## amorphous InGaZnO4, O atom (bonded to 1 In, 1 Ga and 2 Zn; 2.58 Å from the defect) at an O vacancy holding two H (charge 0; as two H on metals; the missing O was bonded to 3 In and 1 Zn; nearest metals Zn at 1.9 Å, In at 2.2 Å, In at 2.2 Å, In at 2.3 Å and Zn at 3.0 Å)
HSE06 on r2SCAN geometries results
remark: such values missed their lab check; a learned potential made the glass
C_Q(¹⁷O): 3.79 MHz